Calculated properties

With DFT-r2SCAN, we obtain for HfIr2Si4Ti (Pm) (-3% [010] uniaxial strain, lateral dimensions fixed) a density of states within about 0.2 eV of the Fermi level of 0.496 states/eV per atom, an energy relative to the unstrained cell of 10.02 meV/atom and a uniaxial stress, positive in tension of -7.444 GPa.

With BLYP, we obtain for AgGaRe2 (P4/mmm) a density of states within about 0.2 eV of the Fermi level of 0.891 states/eV per atom and a mean Fermi velocity of 4.372 10⁵ m/s.